With WC, we obtain for BaSrMgH$_{6}$ (P3m1, trigonal) (remark: doubtful: it includes the strain energy of another functional's geometry) a formation energy referenced to the P$\bar{3}$m1 phases of Ba$_{2}$MgH$_{6}$ and Sr$_{2}$MgH$_{6}$ of 9.142 meV/atom.